Simulation summary

crystal & theory & remark & TS Si···I distance (bond cleavage) [Å] & magnitude of the imaginary frequency at the transition state in the rigid-slab approximation [cm^-1] & net Bader charge on the adsorbate in the activated complex [e] & ZPE(TS) − ZPE(reactant state) [eV] \\
\hline
the reaction SiClI2* → SiClI* + I* on Ni/Si-terminated NiSi(111) & rev-vdW-DF2 & - & 3.26 & 65 & -0.23 & -0.01 \\
SiF2I(a) → SiF2(a) + I(a) on the Si-terminated (112) face of the tetragonal polymorph of MoSi2 & rev-vdW-DF2 & further bonds break past the saddle & 3.79 & 99 & -1.17 & -0.03 \\